First-principles data

| Formula | System | Method | Remark | pre-modification mean ICOHP of the back bonds to Y that survive, at surface O that becomes bonded to 1 added H [eV] | Mean ICOHP of the intact O–Y back bonds after modification, for surface O bonded to 1 added H [eV] |
|---|---|---|---|---|---|
| initially bare bixbyite Y2O3(111), after adsorbing 0.5 HCl per nm² | 1.94 nm² cell | r2SCAN+rVV10 | from a provisional projection | -4.43 | -2.70 |